Computed values

| crystal | case | theory | remark | Gibbs energy of reaction at 25 °C [kJ/mol] |
|---|---|---|---|---|
| aqueous reaction HF + H16Ge10O2 (SMILES [OH][Ge]1([OH])[GeH]2[GeH2][GeH]3[GeH2][GeH]([GeH2]2)[GeH2][GeH]1[GeH2]3) → H17FGe10O2 (SMILES [OH][Ge]([OH])([F])[GeH]1[GeH2][GeH]2[GeH2][GeH2][GeH2][GeH]([GeH2]2)[GeH2]1) | undissociated species, c = 1 mol/L, pure H2O as implicit solvent only | LC-ωPBE-D3(BJ)/SMD//B3LYP-D4 | checked against only a few measurements; the continuum hydrates HF too weakly | -5.5 |
| solution-phase reaction H2O2 + In(OH)2(OIn(OH)2(H2O))(H2O) → In(OH)2(OOH)(H2O) + In(OH)3(H2O) (H2O solvent) | undissociated species, c = 1 mol/L, pure H2O as implicit solvent only | DLPNO-CCSD(T)/CBS//B3LYP-D4 plus ωB97M-V/SMD solvation | checked against only a few measurements | 43.4 |